Calculated properties

When cleavage of adsorbed CHNH into adsorbed CNH and H on Ni$_{2}$Al$_{3}$(10-11) is calculated with non-spin-polarized r2SCAN+rVV10//rev-vdW-DF2 (remark: the same calculation in rev-vdW-DF2 missed its lab check; these minima needn't be the lowest), the E$_{TS}$ − E$_{min}$, with min the local minimum just before the transition state is 2.148 eV and the transition-state energy relative to the local minimum just after it on the reaction path is 0.807 eV.
We ran non-spin-polarized r2SCAN+rVV10//rev-vdW-DF2 on the formation of Al(CH$_{2}$CHCH$_{2}$)* and C$_{2}$H$_{5}$* from Al(CH$_{2}$CHCH$_{2}$)(C$_{2}$H$_{5}$)* on NiAl(100) (remark: the same calculation in rev-vdW-DF2 missed its lab check; these minima needn't be the lowest) and found that its E$_{TS}$ − E$_{min}$, with min the local minimum just before the transition state is 0.130 eV and its transition-state energy relative to the local minimum just after it on the reaction path is 0.918 eV.
When the reaction acac* → CH3C(CH)O* + CH3CO* on RuAl(110) (acac: acetylacetonate) is calculated with non-spin-polarized r2SCAN+rVV10//rev-vdW-DF2 (remark: the same calculation in rev-vdW-DF2 missed its lab check; these minima needn't be the lowest), the E$_{TS}$ − E$_{min}$, with min the local minimum just before the transition state is 0.435 eV and the transition-state energy relative to the local minimum just after it on the reaction path is 1.157 eV.
When the reaction Al(CH3)I* → Al(CH3)* + I* on η2-CuAl(001) is calculated with non-spin-polarized r2SCAN+rVV10//rev-vdW-DF2 (remark: the same calculation in rev-vdW-DF2 missed its lab check; these minima needn't be the lowest), the E$_{TS}$ − E$_{min}$, with min the local minimum just before the transition state is 0.261 eV and the transition-state energy relative to the local minimum just after it on the reaction path is -0.019 eV.